First-principles data

gas-phase reaction Ta(CH3)3Cl2 + N2H4 → Ta(NH2NH)(CH3)3Cl + HCl; CCSD(T)//ωB97X-D3(BJ) (remark: the same calculation in ωB97M-V missed its lab check on activation energies; one step's saddle wasn't found in DFT; its basis overbinds saddles with such heavy atoms, so the barrier is probably too low); H(TS) − ΣH(isolated starting reactants) at 298 K for step 2 of 2 on the singlet path: -7.6 kJ mol⁻¹
the gas-phase ligand exchange W(CH3)3Br2 + Al(CH3)3 → W(CH3)4Br + Al(CH3)2Br; r²SCAN-D4//ωB97X-D3(BJ) (remark: not checked against measurements; strong spin-orbit coupling is left out); ΔH≠ at T = 298 K, doublet spin surface, step 1 of 2, relative to separated reactants: -8.9 kJ mol⁻¹